(11-20)-oriented Al2CS surface (R3m, No. 160), slab thickness = 8.5 Å; DFT-r2SCAN; work function φ 4.03 eV
(100)-oriented PtNiSi2 surface (Pmn2_1, No. 31), slab thickness = 7.0 Å; DFT-PBEsol; work function φ 4.93 eV
(11-20)-oriented HfTaSi2 surface (R-3m, No. 166), slab thickness = 5.5 Å; DFT-PBEsol; work function φ 4.43 eV
(010)-oriented ZrTiN2 surface (Pmmn, No. 59), slab thickness = 8.9 Å; DFT-PBE; work function φ 2.43 eV